Calculated properties

Within r²SCAN, trigonal ZrCl (P3̄m1) is found to have a r2SCAN Drude plasma frequency averaged in the layer plane of 2.87 eV.

rhombohedral Ag₃B₆O₁₀I (R3m) was studied in HSE06, where its computed electronic band gap equals 3.5 eV.

tetragonal LiIn₂SbSe₂ (I4̄m2) was studied in r²SCAN+rVV10, where its m_h* along the heaviest direction equals 1.18 m_0, its separation ΔE between the top valence band and the next lower band at the hole band edge equals 0.00 eV, its minimum CB to CB+1 separation ΔE_min around the CBM equals 2.24 eV, its minimum energy spacing between the highest and second-highest valence bands near the band edge equals 0.00 eV, its magnitude of the exchange splitting of the conduction band edge equals 0.00 eV and its energy separation between the VBM and the opposite-spin valence band edge equals 0.00 eV.

monoclinic Rb₂AgAuBr₆ (C2/m) was studied in r²SCAN+rVV10, where its atomic volume equals 32 Å^3/atom.

Sb2S3 (Pnma) was studied in r²SCAN+rVV10, where its atomic volume equals 25 Å^3/atom.

rhombohedral Na₃SCl (R3c) was studied in r²SCAN+rVV10, where its maximum electromechanical coupling coefficient k_t² equals 2.9 %, its d_33,max equals 9.2 pC/N, its piezoelectric coefficient e_33 along the direction of its maximum equals 0.21 C/m2, its maximum longitudinal piezoelectric voltage coefficient equals 149.2 mV m/N, its hydrostatic piezoelectric coefficient d_h equals 8.6 pC/N and its max. piezoelectric shear coefficient d_shear equals 7.4 pC/N.

Na2TlAs (Fm-3m) was studied in r²SCAN, where its computed electronic band gap equals 0.4 eV.

Within G₀W₀@r²SCAN (with r²SCAN's spin-orbit coupling added), tetragonal Ba₂CaWO₆ (I4/m) is found to have a minimum vertical band gap from one-shot GW with spin-orbit coupling of 4.80 eV and a lowest direct bandgap relative to the fundamental bandgap (one-shot GW with spin-orbit interaction) of 0.02 eV.

orthorhombic Ca₃Pd (Cmcm) was studied in PBEsol, where its crystal density equals 3.12 g/cm3 and its DOS at E_F equals 0.48 per eV per atom.

Cs2ZnF4 (I4/mmm) was studied in r²SCAN, where its crystal density equals 5.12 g/cm3, its ΔE vs. competing phases equals -1 meV per atom and its cohesive energy per atom equals 3.75 eV atom⁻¹.

Within PBEsol, tetragonal Ba₂GaGe₃F₂ (P4̄m2) is found to have a crystal density of 5.76 g/cm3 and a DOS at E_F of 0.10 per eV per atom.

Within r²SCAN+rVV10 with independent particles and r²SCAN+rVV10's gap, where absorption reaches 1 per μm, vacancy-ordered double perovskite Cs2TeBr6 (Fm-3m) (remark: by direct transitions alone, 0.28 eV above the indirect gap) is found to have a photon energy at which the absorption coefficient reaches 1 μm⁻¹ of 2.38 eV.

TiGePo (P4/nmm) was studied in rev-vdW-DF2, where its ΔH_f equals -0.4 eV atom⁻¹.

Within HSE06, cubic Tl₂SiF₆ (Fm3̄m) is found to have a computed electronic band gap of 6.2 eV.

trigonal NaCu₄S₄ (P3̄m1) was studied in r²SCAN, where its ΔH_f equals -0.5 eV atom⁻¹.

Within r²SCAN+rVV10, from the Fermi surface, RbZrSe2 (R-3m) is found to have a direction-averaged plasma frequency of 3.43 eV.